DFT results

Task: estimate the PBEsol result for CsCl-type CaHg.
Answer: magnetization M 0.00 μ_B/atom

Task: estimate the r2SCAN result for Be₂AlB₂ (P-3m1).
Answer: magnetization M 0.00 μ_B/atom

Q: What does r2SCAN give for Cs₂RbAg₃Sb₂ (R-3m)?
A: The magnetization M is 0.00 μ_B/atom.

Task: estimate the r2SCAN+U+rVV10 result for InCrO3 (R-3) (remark: the magnetic order is undecided).
Answer: magnetization M 0.60 μ_B/atom

Q: What does r2SCAN+rVV10 give for LiBaBr₃ (Cmcm)?
A: The magnetization M is 0.00 μ_B/atom.

Task: estimate the r2SCAN result for CsGeSiH (P3m1).
Answer: magnetization M 0.00 μ_B/atom

Task: estimate the r2SCAN+rVV10 result for Ba₂AuHgSb₂ (P-6m2).
Answer: magnetization M 0.00 μ_B/atom

Q: What does r2SCAN give for LiTbRh2P2 (P-3m1) (remark: 4f moments left out)?
A: The magnetization M is 0.00 μ_B/atom.

Q: What does r2SCAN+rVV10 give for CaHg₂TiF₆ (Fm-3m)?
A: The magnetization M is 0.00 μ_B/atom.

Q: What does r2SCAN give for Hf3N4 (C2/m)?
A: The magnetization M is 0.00 μ_B/atom.

Q: What does r2SCAN give for ScPd3H4 (Pm-3m)?
A: The magnetization M is 0.00 μ_B/atom.

Q: What does r2SCAN+rVV10 give for PdGeS (P2₁3)?
A: The magnetization M is 0.00 μ_B/atom.

Task: estimate the HSE06 result for AcZn₃N₃ (R-3).
Answer: magnetization M 0.00 μ_B/atom

Task: estimate the optB86b-vdW result for tungstenite (WS₂) (P6₃/mmc).
Answer: magnetization M 0.00 μ_B/atom

Task: estimate the r2SCAN result for HfTiRe (I4mm).
Answer: magnetization M 0.39 μ_B/atom

Task: estimate the r2SCAN+rVV10 result for NaYMgSb₂ (P3m1).
Answer: magnetization M 0.00 μ_B/atom

Task: estimate the r2SCAN result for TaPt₂Zn (I4/mmm) (remark: the magnetic order is undecided).
Answer: magnetization M 0.18 μ_B/atom

Q: What does r2SCAN+rVV10 give for NaGaI₃Br (P2₁2₁2₁)?
A: The magnetization M is 0.00 μ_B/atom.

Task: estimate the r2SCAN+rVV10 result for PdTe₄Se₃ (R-3m).
Answer: magnetization M 0.00 μ_B/atom

Q: What does r2SCAN give for Li₁₅Cu₈Si₈ (R3m)?
A: The magnetization M is 0.00 μ_B/atom.

Q: What does r2SCAN give for Ti₂Ir₂ZnSn₂ (P-4m2)?
A: The magnetization M is 0.00 μ_B/atom.

Task: estimate the r2SCAN result for ThAu2Ge2 (I4/mmm).
Answer: magnetization M 0.00 μ_B/atom

Q: What does r2SCAN+rVV10 give for Cs₂Li₃Br₅ (C2/m)?
A: The magnetization M is 0.00 μ_B/atom.

Q: What does r2SCAN give for RhIr (P4/mmm)?
A: The magnetization M is 0.00 μ_B/atom.

Q: What does r2SCAN give for Pb₂MgWO₆ (Pmn2₁)?
A: The magnetization M is 0.00 μ_B/atom.

Q: What does r2SCAN give for Yb2Tl (Pnma)?
A: The magnetization M is 0.00 μ_B/atom.

Q: What does r2SCAN give for MgRh₄Al₃ (I4/mmm)?
A: The magnetization M is 0.00 μ_B/atom.

Task: estimate the r2SCAN result for KTaO₂(OH)₂ (Ama2).
Answer: magnetization M 0.00 μ_B/atom

Q: What does r2SCAN give for HfAlGe (Cmcm)?
A: The magnetization M is 0.00 μ_B/atom.

Q: What does r2SCAN+rVV10 give for Li₃AgB₄ (P-6m2)?
A: The magnetization M is 0.00 μ_B/atom.

Task: estimate the PBE result for PdBi (Cmcm).
Answer: magnetization M 0.00 μ_B/atom

Q: What does r2SCAN give for ScGa₃Al₂ (P4mm)?
A: The magnetization M is 0.00 μ_B/atom.